First-principles data

Crystal	Case	Theory	Remark	Result
wurtzite AlN doped with La (16.7% of all cation sites), with the dopants filling adjacent c-planes in sequence	relaxed lattice, Al40La8N48 simulation cell, single ferroelectric domain	PBEsol	not checked against measurements	elastic stiffness constant C11 267 GPa; elastic stiffness constant C12 116 GPa; elastic stiffness constant C13 103 GPa; elastic stiffness constant C33 266 GPa; elastic stiffness constant C44 19 GPa
substoichiometric polar Pca2_1 ZrO2 with uncompensated oxygen vacancies occupying 1.56% of the O sublattice	single-domain (001)-oriented film, -2% biaxial strain, Zr32O63 supercell, axis 1 along the long axis, axis 3 along the polarization referenced to fluorite	PBEsol	not checked against measurements	elastic stiffness constant C11 425 GPa; elastic stiffness constant C22 373 GPa; elastic stiffness constant C33 377 GPa; elastic stiffness constant C23 140 GPa; elastic stiffness constant C13 137 GPa; elastic stiffness constant C12 194 GPa
La-substituted wurtzite Al0.67Sc0.33N (16.7% cation-site substitution)	(0001) layer biaxially strained by +1%, one quasi-random Al24Sc16La8N48 structure, one polar domain	r2SCAN+rVV10	not checked against measurements	elastic stiffness constant C11 205 GPa; elastic stiffness constant C12 122 GPa; elastic stiffness constant C13 113 GPa; elastic stiffness constant C33 188 GPa; elastic stiffness constant C44 76 GPa
Pca2_1 HfO2:Zr (75% of cation sites) with the dopants placed in successive adjacent cation planes perpendicular to the polar phase's c axis	fully relaxed (zero stress), Zr24Hf8O64 supercell, single ferroelectric domain, Voigt axes 1 ∥ long lattice vector and 3 ∥ P counted from fluorite	HSE06	not checked against measurements	elastic stiffness constant C11 363 GPa; elastic stiffness constant C22 410 GPa; elastic stiffness constant C33 402 GPa; elastic stiffness constant C23 132 GPa; elastic stiffness constant C13 103 GPa; elastic stiffness constant C12 139 GPa
polar orthorhombic HfO2 (space group Pca2₁)	ε_biax = +1%, (001) film, monodomain, axes: 1 long, 3 along P (P = 0 in fluorite)	r2SCAN+rVV10	not checked against measurements	elastic stiffness constant C11 361 GPa; elastic stiffness constant C22 409 GPa; elastic stiffness constant C33 390 GPa; elastic stiffness constant C23 124 GPa; elastic stiffness constant C13 102 GPa; elastic stiffness constant C12 128 GPa
polar orthorhombic (Pca21) HfO2 with Sc on 3.12% of the cation sites and H on 1.56% of the anion sites	stress-free, one quasi-random Hf31ScO63H cell, single domain, axis 1 the long one and 3 along the polarization as counted from fluorite	HSE06	not checked against measurements	elastic stiffness constant C11 380 GPa; elastic stiffness constant C22 417 GPa; elastic stiffness constant C33 413 GPa; elastic stiffness constant C23 132 GPa; elastic stiffness constant C13 107 GPa; elastic stiffness constant C12 143 GPa
substoichiometric polar Pca2_1 Hf0.25Zr0.75O2 with uncompensated oxygen vacancies occupying 4.69% of the O sublattice	cell and ions relaxed to zero stress, single Zr24Hf8O61 SQS cell, single-domain state, 1 along the long axis, 3 along P measured from the fluorite phase	HSE06	not checked against measurements	elastic stiffness constant C11 356 GPa; elastic stiffness constant C22 383 GPa; elastic stiffness constant C33 351 GPa; elastic stiffness constant C23 120 GPa; elastic stiffness constant C13 102 GPa; elastic stiffness constant C12 140 GPa
polar orthorhombic (Pca21) ZrO2 with N on 3.12% of the anion sites and compensating vacancies on 1.56% of the O sites	(111) film at +2% biaxial strain, Zr32O61N2 cell, single domain, axis 1 the long one and 3 along the polarization as counted from fluorite	r2SCAN+rVV10	not checked against measurements	elastic stiffness constant C11 308 GPa; elastic stiffness constant C22 370 GPa; elastic stiffness constant C33 377 GPa; elastic stiffness constant C23 118 GPa; elastic stiffness constant C13 87 GPa; elastic stiffness constant C12 111 GPa